Computed values

With DFT (PBEsol), we obtain for rhombohedral Zn3V2O8 (space group R-3m) (-1% biaxial strain in the (0001) plane) a volume of 10.9 Å³ per atom.
With DD-r2SCANH, we obtain for orthorhombic perovskite MgTiO3 a theoretical band gap of 4.48 eV. Experiment gives MgTiO3 (R-3) a band gap of 3.7 eV (298 K).
Calculations on trigonal Hg3Zn3SeTe5 (space group P3m1) with DFT-LDA yield a volume of 30.2 Å³ per atom.
With r2SCAN meta-GGA, we obtain for monoclinic YGa2AlN4 (space group C2/m) (remark: doubtful) a hole mass (harmonic mean over directions) of 0.605 m_e.
Calculations on orthorhombic CuGeO3 with optB88-vdW (remark: doubtful: the run may have ended in a false, metastable or unconverged electronic or spin state) yield a density of states within about 0.2 eV of the Fermi level of 0.537 states/eV per atom and a largest spin moment on one atom of 0.000 μB.
With MACE-MPA-0 (machine-learned potential), we obtain for rhombohedral InB4NP4 (space group R3m) a formation energy of -0.11 eV per atom.
With DFT (PBEsol), we obtain for tetragonal BeCdSi2As4 (space group I-4) a volume of 21.2 Å³ per atom.
Calculations on orthorhombic Pt2Pd3Ni3 (space group Pmmm) (on the lattice of Fe2Pd3Ni3) with vdW-DF-cx yield a net magnetic moment of 0.39 μB per atom.
With r2SCAN meta-GGA, we obtain for monoclinic NiSi2P3 (space group Cm) a reflectance at 589 nm of 35.51 %, a refractive index at 589 nm of 3.319, an extinction coefficient at 589 nm of 1.390, a refractive index at 193 nm of 1.774 and an extinction coefficient at 193 nm of 2.605.
With HSE06 hybrid DFT, we obtain for LiZrNO (space group Pmmn) a theoretical band gap of 2.93 eV.
Calculations on Pd4Cu3Ga (space group I4/mmm) with DFT (PBEsol) yield a formation energy of -0.35 eV per atom.
With PET-MAD-S 1.6 (machine-learned potential), we obtain for cubic ordered CdTe0.75Se0.25 (space group P-43m) (+1.6% biaxial strain in the (001) plane, other dimensions held) an energy relative to the unstrained cell of 4.381 meV/atom and a mean in-plane stress, positive in tension of 1.266 GPa.